Computed values

r²SCAN predicts that the O–O interstitial–interstitial complex in Rh (rhodium) (Fm$\bar{3}$m) (separated by 2.65 Å, 1 host atom adjacent to both, 4 Rh around each O, 108-site supercell) (remark: not checked against measurements; the interaction reaches far, so further shells and periodic images may matter) has a binding energy (positive if they attract) of 0.043 eV. HSE06+rVV10 on r²SCAN+rVV10 geometries predicts that Ag/1H-WS$_{2}$ free-standing monolayer with two adjacent top-face S monovacancies (one Ag atom) (remark: the same calculation in r2SCAN+rVV10 missed its lab check) has a binding energy (at its deepest site, against the free atom, positive if bound) of 2.43 eV, an energy relative to the free atom (at the transition state for passing through) of 3.74 eV, an energy relative to an adatom on the pristine sheet (at its deepest site) of -1.86 eV and an energy relative to an adatom on the pristine sheet (at the transition state for passing through) of 4.30 eV. HSE06+rVV10 on r²SCAN+rVV10 geometries predicts that an isolated Mg atom on suspended single-layer h-BN containing a hexavacancy whose 6 edge atoms are each passivated by one H (remark: the same calculation in r2SCAN+rVV10 missed its lab check) has a binding energy (at its deepest site, against the free atom, positive if bound) of 0.17 eV, an energy relative to the free atom (at the transition state for passing through) of 1.90 eV, an energy relative to an adatom on the pristine sheet (at its deepest site) of -0.01 eV and an energy relative to an adatom on the pristine sheet (at the transition state for passing through) of 2.06 eV. RPBE on r²SCAN+rVV10 geometries gives one Fe atom on free-standing graphene with a divacancy whose 4 rim atoms are alternately substituted by N and O (remark: the same calculation in r2SCAN+rVV10 missed its lab check) a binding energy (at its deepest site, against the free atom, positive if bound) of 2.74 eV and an energy relative to an adatom on the pristine sheet (at its deepest site) of -2.76 eV. HSE06+rVV10 on r²SCAN+rVV10 geometries gives one Ga atom on free-standing graphene with a six-atom hole (one ring) whose 6 rim atoms are replaced by O (remark: the same calculation in r2SCAN+rVV10 missed its lab check) a binding energy (at its deepest site, against the free atom, positive if bound) of 1.04 eV and an energy relative to an adatom on the pristine sheet (at its deepest site) of -0.04 eV. HSE06+rVV10 on r²SCAN+rVV10 geometries gives 1H-WSe$_{2}$ monolayer, free-standing, with one top-side Se point vacancy and one Mo atom (remark: the same calculation in r2SCAN+rVV10 missed its lab check) a binding energy (at its deepest site, against the free atom, positive if bound) of 3.83 eV and an energy relative to an adatom on the pristine sheet (at its deepest site) of -3.08 eV. RPBE on r²SCAN+rVV10 geometries gives Rh adatom on freestanding 1H-MoS$_{2}$ (monolayer) with one Mo atom substituted by Nb (remark: the same calculation in r2SCAN+rVV10 missed its lab check) a binding energy (at its deepest site, against the free atom, positive if bound) of 3.15 eV, an energy relative to the free atom (at the transition state for passing through) of 1.13 eV, an energy relative to an adatom on the pristine sheet (at its deepest site) of -0.80 eV and an energy relative to an adatom on the pristine sheet (at the transition state for passing through) of 3.48 eV. PBEsol on rescaled r²SCAN geometries predicts that the Cl-H pair (Cl on Cu's site and interstitial H) in Cu (Fm-3m) (108-site supercell, 4.03 Å apart, sharing 1 host neighbour, H beside 6 Cu) (remark: not checked against measurements) has a binding energy (positive if they attract) of -0.035 eV.